Simulation summary

crystal  space group  system  theory  substitutional energy [eV]
ordered Sn0.5Ge0.5S0.25Se1.75  P1  chlorine at the selenium position (ClSe) (site 6 of 7), on 1 of 14 sublattice sites  r2SCAN+D3(BJ)  -0.97
ordered HgS0.4Te0.6  F222  bismuth at the tellurium position (BiTe) (site 1 of 2), on 1 of 9 sublattice sites  r2SCAN+D3(BJ)  1.30